Computed values

crystal & symmetry & case & method & remark & result & measured \\
\hline
beta-Pd3Mg & Pm-3m & - & GGA-PBE & - & softest optical mode frequency at q = 0 (negative if unstable) 129.4 1/cm & - \\
C11b Cr2Al & I4/mmm & - & r²SCAN & - & a-axis lattice constant 2.920 Å; unit cell dimension c 8.642 Å; density ρ 5.902 g/cm³; mean NN distance 2.436 Å & a = 3.01 Å (MoSi2 type), density = 5.633 g/cm³ (X-ray) \\
L10 FePd & - & at 10 GPa & GGA-PBE & without LO-TO splitting & highest Γ-point phonon frequency 272 1/cm & - \\
WVC2 & Pmm2 & -2.25% biaxial strain in the (100) plane & vdW-DF-C09 & - & near-Fermi-level density of states (DOS, window half-width ≈ 0.2 eV) 0.679 states/eV per atom; mean carrier speed at the Fermi energy 3.269 10⁵ m/s; energy relative to the unstrained structure 22.52 meV per atom; mean in-plane stress (negative in compression) -17.59 GPa & - \\
Nb4VN5 & I4/mmm & +3% biaxial strain in the (100) plane & GGA-PBEsol & - & atomic volume 10.5 Å^3/atom & - \\
RuCuZn4 & P6/mmm & on the lattice of NiCuZn4 & PW91 & - & computed bandgap energy 0.00 eV & - \\
LuCrO3 & Pnma & +2% biaxial strain in the (001) plane & GGA-PBEsol & not the ground state & longest Lu–X distance (X = first-shell neighbor) 2.670 Å; out-of-plane strain ε⊥ for the (001) orientation -1.889 % & - \\
orthorhombic SiS2 & - & - & PBE+D3(BJ) & - & hole effective mass mh* harmonically averaged over directions 1.521 mₑ & - \\
Pt3PdSi4 & Pm & - & MACE-MPA-0 (machine-learned potential) & - & polycrystalline shear modulus in the Voigt-Reuss-Hill approximation 65.79 GPa; E_Hill 175.8 GPa & - \\
Na2Te3 & Cmce & - & PBE+D3(BJ) & - & hole effective mass mh* harmonically averaged over directions 0.410 mₑ & - \\
Si3C2 & R3m & - & GFN1-xTB (tight binding) & - & near-Fermi-level density of states (DOS, window half-width ≈ 0.2 eV) 0.204 states/eV per atom & - \\
rhombohedral BaTiO3 & R3m & - & rigid-ion Morse (force field) & doubtful & relative energy vs. the C2221 polymorph -29.95 meV per atom & - \\
SnO2 & P6422 & - & GGA-PBE & - & computed bandgap energy 1.82 eV & SnO2 (P42/mnm): band gap = 3.5 eV (approximate) \\
Pb2TiSnO6 & P4mm & - & GGA-PBE & - & CBM effective mass 0.48 mₑ & - \\
CrHfN2 & P4/mmm & - & HSE06 & - & total magnetic moment per atom 0.74 μ_B/atom & - \\
Cd2ZnCl6 & C2/m & -0.8% biaxial strain in the (010) plane & PBE+D3(BJ) & - & a-axis lattice constant 11.80 Å; b lattice parameter 3.769 Å; unit cell dimension c 10.36 Å; density ρ 3.935 g/cm³; mean NN distance 2.546 Å; minimum first-shell distance around Cd 2.617 Å & - \\
BiMn2SbO6 & R3 & - & GGA-PBE & - & formation energy per atom -1.43 eV atom⁻¹ & - \\
HfTi3CN3 & Amm2 & - & GGA-PBEsol & - & atomic volume 10.0 Å^3/atom & - \\
TiV & R-3m & - & MEAM (force field) & - & atomic volume 16.4 Å^3/atom & - \\
ZnS & P63/mmc & - & CHGNet 0.3.0 (machine-learned potential) & - & softest optical mode frequency at q = 0 (negative if unstable) -101.3 1/cm & - \\
MgBi2TiO6 & R3 & +1.6% biaxial strain in the (0001) plane & RPBE & - & computed bandgap energy 2.60 eV & - \\
PbZnSSe & P3m1 & +1.5% uniaxial strain along [1-100], other dimensions held & PBE0@PBE & doubtful: the step to a band edge, which was taken from another method's bands, may not hold here & computed lowest direct bandgap 0.921 eV & - \\
AlSc6InN8 & C2/m & - & WC & - & CBM effective mass 0.28 mₑ & - \\
TlInV2O6 & R-3 & R-3 order with 0% unlike pairs & PET-OMat-S (machine-learned potential) & - & relative energy vs. R3 ordering 15.25 meV per atom & - \\
ScBiFe2O6 & R3 & no spin & LDA & - & atomic volume 10.0 Å^3/atom & - \\
delta-MoN & P63mc & +2% uniaxial strain along [0001], other dimensions held & MACE-MPA-0 (machine-learned potential) & doubtful & energy relative to the unstrained structure 9.908 meV per atom; uniaxial tensile stress (negative in compression) 15.66 GPa & - \\
CaTi2O4 & Cmcm & - & GGA-PBE & - & near-Fermi-level density of states (DOS, window half-width ≈ 0.4 eV) 0.415 states/eV per atom & - \\
Y2Ni3PCl & R3m & +2% uniaxial strain along [0001], other dimensions held & LDA & - & computed bandgap energy 0.00 eV & - \\
Sb8Te9 & R-3m & - & LDA & doubtful: it includes the strain energy of another functional's geometry & formation energy per atom -0.11 eV atom⁻¹ & - \\
BiScO3 & R3c & - & r²SCAN & doubtful & mean NN distance 2.106 Å & - \\
BiSBr & - & atomically thin sheet, +1.5% biaxial strain in its plane & GGA-PBEsol & - & ionization potential (IP) 6.73 eV & - \\
BC2P & P2221 & -3.6% uniaxial strain along [100], other dimensions held & PBE0@PBE & - & computed lowest direct bandgap 2.348 eV & - \\